First-principles data

compound  method  remark  result
the reaction SiCl(CH3)3* → SiCl(CH3)2* + CH3* on Ru(0001)  harmonic transition-state theory on RPBE//rev-vdW-DF2  only an estimate, as no saddle converged; further bonds break past the saddle; the reactant is unbound in this method, so this means little  log10 k_fwd (s⁻¹) at 200 °C -4.1; log10 k_fwd (s⁻¹) at 300 °C -1.5; log10 k_fwd (s⁻¹) at 400 °C 0.3
splitting of surface-bound MoO((CH₃)₃CN) into surface-bound MoO and (CH₃)₃CN fragments on the (110) face of molybdenum  harmonic transition-state theory on r2SCAN+rVV10//rev-vdW-DF2  the same calculation in rev-vdW-DF2 missed its lab check on barriers; a ligand is bound by another atom than usual; no saddle, and the path may rise further  log10 k_fwd (s⁻¹) at 200 °C 8.4; log10 k_fwd (s⁻¹) at 300 °C 9.2; log10 k_fwd (s⁻¹) at 400 °C 9.7
surface reaction CHCCCH₂CHCO_ads → CHCH₂CCCH_ads + CO_ads over Rh(211)  harmonic transition-state theory on RPBE//rev-vdW-DF2  -  log10 k_fwd (s⁻¹) at 200 °C 9.6; log10 k_fwd (s⁻¹) at 300 °C 10.3; log10 k_fwd (s⁻¹) at 400 °C 10.7; log10 of the reverse rate constant in s⁻¹ at 300 °C, per site at unit coverages 5.0
H₂O(ads) → OH(ads) + H(ads) on the Ir(211) surface  harmonic transition-state theory on RPBE//rev-vdW-DF2  -  log10 k_fwd (s⁻¹) at 200 °C 6.8; log10 k_fwd (s⁻¹) at 300 °C 7.7; log10 k_fwd (s⁻¹) at 400 °C 8.3; log10 of the reverse rate constant in s⁻¹ at 300 °C, per site at unit coverages 2.4; log10 of the reaction probability per gas-surface collision at 300 °C -5.1
the reaction CHNH* → CH* + NH* on Ni/Si-terminated NiSi(111)  harmonic transition-state theory on rev-vdW-DF2  this method missed its lab check on barriers  log10 k_fwd (s⁻¹) at 200 °C 3.0; log10 k_fwd (s⁻¹) at 300 °C 4.9; log10 k_fwd (s⁻¹) at 400 °C 6.2; log10 of the reverse rate constant in s⁻¹ at 300 °C, per site at unit coverages 0.5